DFT results

Calculations on RhCl(CO) on Rh(100) with rev-vdW-DF2 yield a minimum Rh-Rh bond length between adsorbate and surface of 2.63 Å, a smallest bond length between C of the adsorbate and Rh of the surface of 1.98 Å, a smallest bond length between Cl of the adsorbate and Rh of the surface of 2.40 Å, an intramolecular Rh–C bond length of the adsorbed species of 1.97 Å, an intramolecular C–O bond length of the adsorbed species of 1.18 Å and an intramolecular Rh–Cl bond length of the adsorbed species of 2.33 Å.